Computed values

compound & symmetry & system & functional & result \\
\hline
trigonal Co2PtNiCu4 & P3m1, no. 156 & (11-20) facet, d_slab = 3.8 Å & optB88-vdW & magnetic moment per atom 0.54 μ_B/atom \\
trigonal Mg2Al2S3Te2 & P-3m1, no. 164 & - & rVV10 & directionally averaged hole effective mass (harmonic mean) 0.344 m₀; polycrystalline shear modulus in the Voigt-Reuss-Hill approximation 20.16 GPa; Young's modulus E in the Hill approximation 51.22 GPa; elastic constant C11 85.10 GPa; elastic constant C12 30.31 GPa \\
tetragonal MnRu2As & P4/mmm, no. 123 & neutral Mn_Ru defect, 32-atom cell, chemical potentials of the pure elements & PBEsol & ΔEf 0.09 eV \\
LaCrCl3F3 & Fmm2 & - & optPBE-vdW & atomic volume 25.4 Å³ per atom \\
orthorhombic Ti3MoSi4 & Pmmm, no. 47 & neutral V_Mo defect, 32 atoms per supercell & r²SCAN & average outward displacement of the defect's nearest neighbors -0.093 Å; largest displacement of a host atom 0.166 Å \\
orthorhombic ordered In0.25Ga0.75As & Amm2, no. 38 & - & HSE06 & average nearest-neighbor distance ⟨dNN⟩ 2.479 Å; lattice constant a 4.091 Å; b-axis length 9.916 Å; c lattice constant 10.12 Å; mean interatomic distance between indium and its 4 nearest neighbouring atoms 2.604 Å; mean interatomic distance between gallium and its 4 nearest neighbouring atoms 2.485 Å \\
tetragonal HfTiMoPd & P4mm, no. 99 & (110) facet, d_slab = 9.1 Å & r2SCAN+rVV10 & average DOS within approximately ±0.2 eV of the Fermi level 0.942 states/eV per atom \\
rhombohedral Ta2RuCoSi2 & R-3m, no. 166 & (11-20) facet, d_slab = 5.9 Å & r2SCAN+rVV10 & average DOS within approximately ±0.2 eV of the Fermi level 0.781 states/eV per atom \\